Calculated properties

According to transition-state theory on optB88-vdW//r2SCAN+rVV10, bis(cyclopentadienyl)ruthenium adsorbed on a-HfO2 with 6.7 F/nm² (1.19 nm² cell) (remark: not checked against measurements; one patch of a glass that a learned potential made; the slab has a lower form) has an activation energy for molecular desorption from the Arrhenius equation at 250 °C of 1.02 eV, a log10 of the rate coefficient for molecular desorption in s⁻¹ at 150 °C of 4.6, a log10 of the rate coefficient for molecular desorption in s⁻¹ at 250 °C of 6.9, a log10 of the rate coefficient for molecular desorption in s⁻¹ at 350 °C of 8.5 and a log10 of the rate coefficient for molecular desorption in s⁻¹ at 450 °C of 9.6.

According to transition-state theory on r2SCAN+rVV10, dicarbonyl(cyclopentadienyl)cobalt adsorbed on a full inhibitor layer of acetic acid (bound by AcOH + OH* → C2H3O2* + H2O; 3.4 per nm²) on amorphous SiO2 with 4.1 OH per nm² (1.45 nm² cell) (remark: not checked against measurements; one patch of a glass that a learned potential made; the slab has a lower form; with estimated vibrations) has an activation energy for molecular desorption from the Arrhenius equation at 250 °C of 0.58 eV, a lg(A/s⁻¹) for desorption of the undissociated molecule, T = 250 °C of 17.2, a log10 of the rate coefficient for molecular desorption in s⁻¹ at 150 °C of 10.3, a log10 of the rate coefficient for molecular desorption in s⁻¹ at 250 °C of 11.6 and a log10 of the rate coefficient for molecular desorption in s⁻¹ at 350 °C of 12.5.